Calculated properties

Crystal, System, Method, Remark, "d_C-Al (new bond, product) [Å]"
"fluorinated α-Al2O3(0001), with 10.2 F per nm²", "ligand transfer F* + Zn(C2H5)2 → C2H5* + ZnF(C2H5), which hands C2H5 to a top Al atom (originally bonded to 2 O and 2 F), 1.37 nm² cell", r²SCAN+rVV10, the starting site has a lower form, 1.92